First-principles data

Q: What does r2SCAN on r2SCAN+rVV10 geometries give for an isolated slab with 6 metal-atom layers built from bulk P21/c HfO2 in the (010) orientation (NH3 adsorbed on both faces, 1 per 26 Å² on each) (remark: not checked against measurements)?
A: The E_surf (mean of both faces, relative to the crystal and free NH3 at 0 K) is 1.07 J m-2, the relative energy ΔE taking the bulk m-phase (P21/c) and isolated NH3 at 0 K as zero is 293.7 meV per cation and the [E(slab + n NH3) − E(bare slab) − n E(NH3)]/n is -0.809 eV.

Task: estimate the r2SCAN on r2SCAN+rVV10 geometries result for a substrate-free Hf0.5Zr0.5O2 film 8 cation layers thick, cut parallel to the (100) plane of the tetragonal P42/nmc crystal (Miller indices referred to a 3.6 × 3.6 × 5.2 Å cell, alternating Hf and Zr planes, 1 H2O adsorbed per 37 Å² cell on each surface) (remark: the same calculation in r2SCAN+rVV10 missed its lab check; it may have no barrier to the lower form; only metastable).
Answer: E_surf (mean of both faces, relative to the crystal and free H2O at 0 K) 0.70 J m-2

Q: What does PBEsol on r2SCAN+rVV10 geometries give for an unsupported 6-cation-layer ZrO2 (100) slab cleaved from the antipolar Pbca phase (indexed with a = 10.1 Å, b = 5.3 Å, c = 5.1 Å, O adatoms in a peroxo configuration, 1 per 27 Å² cell on each face) (remark: not checked against measurements)?
A: The E_surf (mean of both faces, relative to the crystal and free O2 at 0 K) is 1.80 J m-2, the relative energy ΔE taking the bulk m-phase (P21/c) and isolated O2 at 0 K as zero is 542.8 meV per cation, the bulk energy difference ΔE, parent phase minus monoclinic (P21/c) phase is 41.0 meV per cation, the ΔE per O added as peroxide (from bare film + O2, ΔE < 0 favourable) is 0.128 eV and the vacuum-level difference ΔE_vac between the two sides (absolute value) is 0.00 eV.

Task: estimate the PBEsol on r2SCAN+rVV10 geometries result for a free-standing (0001) film of 4 cation layers cut from hexagonal (P-3m1) La2O3 (ε∥ = +2% (biaxial), both faces clean, (hkl) in the 3.9 × 3.9 × 6.1 Å setting) (remark: not checked against measurements).
Answer: E_surf (mean of both faces, relative to the equally strained crystal) 0.88 J m-2, energy relative to the bulk hexagonal (P-3m1) phase without strain 416 meV per cation, energy of the equally strained crystal that it was cut from relative to the bulk hexagonal (P-3m1) phase without strain 34.1 meV per cation and vacuum-level difference ΔE_vac between the two sides (absolute value) 0.00 eV

Task: estimate the LDA on r2SCAN+rVV10 geometries result for a wurtzite ZnO (11-20) slab model (space group P63mc, 14 cation layers, no substrate) (pristine surface) (remark: not checked against measurements).
Answer: E_surf (mean of both faces) 1.21 J m-2, energy difference ΔE relative to the bulk P63mc wurtzite polymorph 156.8 meV per cation and vacuum-level difference ΔE_vac between the two sides (absolute value) 0.01 eV

Q: What does LDA on r2SCAN+rVV10 geometries give for a (110) slab in vacuum with 10 cation layers cleaved from bulk rock-salt MgO (space group Fm-3m) (2×2 surface supercell (50 Å²), each surface carrying 2 additional O as peroxo species) (remark: not checked against measurements)?
A: The E_surf (mean of both faces, relative to the crystal and free O2 at 0 K) is 2.12 J m-2, the energy relative to the bulk rock salt (Fm-3m) phase and free O2 at 0 K is 328.0 meV per cation, the ΔE per O added as peroxide (from bare film + O2, ΔE < 0 favourable) is -0.666 eV and the vacuum-level difference ΔE_vac between the two sides (absolute value) is 0.00 eV.

Q: What does r2SCAN+rVV10//rev-vdW-DF2 give for a (001)-oriented CuAl2 surface (I4/mcm) (outer planes as cut: Cu2/Al4/Cu2/Al4 at depths of 0.0/1.2/2.4/3.7 Å, axes: 6.0 × 6.0 × 4.9 Å) (remark: not checked against measurements; in this method the crystal is unstable against its neighbouring phases)?
A: The E_surf (at mid-range chemical potentials) is 2.17 J m-2.

Task: estimate the r2SCAN+rVV10//rev-vdW-DF2 result for the (210) surface of NiSi2 (Fm-3m) (outer planes as cut: Si2/Ni/Si2/Ni at depths of 0.0/0.6/1.2/1.8 Å) (remark: not checked against measurements).
Answer: E_surf (at mid-range chemical potentials) 1.63 J m-2

Task: estimate the r2SCAN+rVV10 result for the 8-cation-layer CeO2(110) slab (fluorite, Fm-3m) in vacuum (εxx = εyy = -2%, clean slab) (remark: not checked against measurements).
Answer: E_surf (mean of both faces, relative to the equally strained crystal) 1.43 J m-2, energy relative to the bulk cubic (fluorite, Fm-3m) phase without strain 476.2 meV per cation, energy of the equally strained crystal that it was cut from relative to the bulk cubic (fluorite, Fm-3m) phase without strain 30.8 meV per cation and vacuum-level difference ΔE_vac between the two sides (absolute value) 0.00 eV

Q: What does r2SCAN+rVV10//rev-vdW-DF2 give for a (110)-oriented Mo5Si3 surface (I4/mcm) (outer planes as cut: Mo2Si2/Mo2/Si/Mo2 at depths of 0.0/1.4/2.3/2.4 Å, axes: 9.7 × 9.7 × 4.9 Å) (remark: not checked against measurements)?
A: The E_surf (at mid-range chemical potentials) is 2.87 J m-2.

Q: What does r2SCAN+rVV10//rev-vdW-DF2 give for a (0001)-oriented Ni2Al3 surface (P-3m1) (outer planes as cut: Al/Ni/Al/Ni at depths of 0.0/1.0/1.7/2.4 Å, axes: 4.0 × 4.0 × 4.9 Å) (remark: not checked against measurements)?
A: The E_surf is 2.05 J m-2.

Q: What does LDA on r2SCAN+rVV10 geometries give for a free-standing (001) film of 10 cation layers cut from rutile (P42/mnm) TiO2 (2×2 cell, with 8 H2O taken up on each face per 84 Å² cell) (remark: the same calculation in r2SCAN+rVV10 missed its lab check)?
A: The E_surf (mean of both faces, relative to the crystal and free H2O at 0 K) is -0.77 J m-2 and the [E(slab + n H2O) − E(bare slab) − n E(H2O)]/n is -1.545 eV.

Task: estimate the r2SCAN on r2SCAN+rVV10 geometries result for a free-standing (0001) film of 6 cation layers cut from wurtzite (P63mc) GaN (2×2 cell, with 3 × (Cl⁻ added on the positive face and H⁺ added on the negative face) per 35 Å² cell) (remark: not checked against measurements).
Answer: E_surf (mean of both faces, relative to the crystal and free HCl at 0 K) -0.08 J m-2, 0 K formation energy E_form relative to wurtzite bulk (P63mc) and HCl(g) -14.4 meV per cation and reaction energy relative to the bare film per pair of charges added to the surfaces, with uptake of HCl (negative if favorable) -4.934 eV